Formula & Symmetry & Functional & Remark & Bulk over shear modulus & Longitudinal sound speed [km/s] & Transverse sound speed [km/s] & Mean sound speed [km/s] & Debye temperature [K] & Minimum lattice thermal conductivity [W/(m K)] \\
\hline
tetragonal Co$_{2}$Ga & #139 & r2SCAN & metallic, and in good metals electrons carry most of the heat & 2.51 & 5.27 & 2.69 & 3.01 & 395 & 1.1 \\
HfTi2NiIr2Al3 & Amm2 & r2SCAN & metallic, and in good metals electrons carry most of the heat & 1.92 & 5.63 & 3.13 & 3.48 & 418 & 1.1 \\